When CrTl$_2$NaCl$_6$ (P$\bar{3}$m1, no. 164) is calculated with DFT (PBEsol) (remark: without LO-TO splitting), the highest phonon wavenumber at q = 0 (without LO–TO splitting) is 334 1/cm. When La$_3$B$_4$ (Immm, no. 71) is calculated with DFT (PBEsol) (remark: without LO-TO splitting), the highest phonon wavenumber at q = 0 (without LO–TO splitting) is 1131 1/cm. We ran DFT (PBEsol) on SrMg2CrN4 (Pmn21) (remark: without LO-TO splitting) and found that its highest phonon wavenumber at q = 0 (without LO–TO splitting) is 882 1/cm. When Sn$_2$Ni$_3$CuAu (Cm, no. 8) is calculated with PET-OMat-S (machine-learned potential) (remark: without LO-TO splitting), the highest phonon wavenumber at q = 0 (without LO–TO splitting) is 262 1/cm. We ran DFT (PBEsol) on V5Ru2 (C2/m) (remark: without LO-TO splitting) and found that its highest phonon wavenumber at q = 0 (without LO–TO splitting) is 342 1/cm. We ran DFT (PBEsol) on Pt$_2$CoFe (I4/mmm, no. 139) (remark: without LO-TO splitting) and found that its highest phonon wavenumber at q = 0 (without LO–TO splitting) is 258 1/cm. When Cu$_2$Pd$_3$Mg (P$\bar{3}$m1, no. 164) is calculated with PET-MAD-S 1.6 (machine-learned potential) (remark: without LO-TO splitting), the highest phonon wavenumber at q = 0 (without LO–TO splitting) is 294 1/cm. When Ru2Rh2Co3 (R3m) is calculated with PET-OMat-S (machine-learned potential) (remark: without LO-TO splitting), the highest phonon wavenumber at q = 0 (without LO–TO splitting) is 256 1/cm. When Ga$_5$MnSc$_6$ (Immm, no. 71) is calculated with DFT (PBEsol) (remark: without LO-TO splitting), the highest phonon wavenumber at q = 0 (without LO–TO splitting) is 290 1/cm. When Mg5Au3 (I4/mcm) is calculated with EAM (force field) (remark: without LO-TO splitting), the highest phonon wavenumber at q = 0 (without LO–TO splitting) is 540 1/cm. When SrIr2In2 (I4/mmm) is calculated with SevenNet-l3i5 (machine-learned potential) (remark: without LO-TO splitting), the highest phonon wavenumber at q = 0 (without LO–TO splitting) is 185 1/cm. We ran DFT (PBEsol) on Mn$_3$Cr$_2$V (P4/mmm, no. 123) (remark: without LO-TO splitting) and found that its highest phonon wavenumber at q = 0 (without LO–TO splitting) is 300 1/cm.